Computed values

- Cd₂OSe [I-42d, no. 122], (110) facet, 7.9 Å thick: HSE06 electron affinity (EA) 4.40 eV
- InCd₂NaS₄ [I-42m, no. 121], (100) facet, 12.1 Å thick: r2SCAN electron affinity (EA) 4.31 eV
- MnKCl₃ [P2₁/m, no. 11], (010) facet, 7.8 Å thick: HSE06 (remark: not the ground state) electron affinity (EA) 1.88 eV
- CdCu₂GeSSe₃ [Cm, no. 8], (010) facet, 16.0 Å thick: AM05 electron affinity (EA) 4.51 eV
- TlPS₃ [Immm, no. 71], (110) facet, 20.5 Å thick: PBEsol electron affinity (EA) 4.08 eV
- Si₂CSn [Fmm2, no. 42], (100) facet, 5.5 Å thick: vdW-DF2 electron affinity (EA) 4.64 eV
- CoC₄N₂H₄Cl₂, C_Cl× in a sheet, simulation box of 26 atoms: PBEsol (remark: doubtful) electron affinity (EA) 3.94 eV
- GaAuSe₂ [P4₂/m, no. 84], (101) facet, 8.8 Å thick: LDA electron affinity (EA) 4.09 eV
- ZnAg₂SiO₄ [I-4, no. 82], (100) facet, 7.4 Å thick: LDA electron affinity (EA) 5.77 eV
- BiAgBaS₃ [P2₁/m, no. 11], (001) facet, 8.8 Å thick: r2SCAN electron affinity (EA) 3.42 eV
- Ca2AlGeAs [P21/m], (010) surface, 16.9 Å film: r2SCAN+rVV10 electron affinity (EA) 3.16 eV
- MnLiF₄ [P2₁/c, no. 14], (010) facet, 7.0 Å thick: PBEsol electron affinity (EA) 5.58 eV
- Ag₃AsSe₄ [Pmn2₁, no. 31], (100) facet, 15.9 Å thick: PBEsol electron affinity (EA) 4.50 eV
- ReWTaS₆ [Cm, no. 8], atomically thin sheet, 1-layer-thick film: rVV10 electron affinity (EA) 4.61 eV
- CaY2Se4 [Imma], (110) surface, 11.6 Å film: LDA electron affinity (EA) 4.02 eV
- Ca₂SiO₄ [C2/c, no. 15], (001) facet, 14.9 Å thick: r2SCAN+rVV10 electron affinity (EA) 2.26 eV